Calculated properties

3C-SiC (F-43m), Al on Si's site next to Al on Si's site, 3C polytype, charge -1, spin 1/2, about C2v symmetry, nucleus: C with 4 Si at 1.88 to 1.90 Å, 6.17 Å from the atom with the most spin, mean of 2 alike by PBEsol on HSE06 geometries => A_iso(¹³C) 3.18 MHz, ¹³C anisotropic hyperfine parameter b (A∥ = a + 2b) 2.79 MHz, N↑ − N↓ in the atom's Voronoi cell 0.025 electrons
C (Fd-3m), S on C's site next to S on C's site, charge -1, spin 1/2, about Cs symmetry, nucleus: C with 4 C at 1.54 to 1.56 Å, 3.97 Å from the atom with the most spin by r2SCAN on HSE06 geometries (remark: in a test radical the isotropic part was over 25% off the all-electron value) => A_iso(¹³C) 24.5 MHz, ¹³C anisotropic hyperfine parameter b (A∥ = a + 2b) 1.98 MHz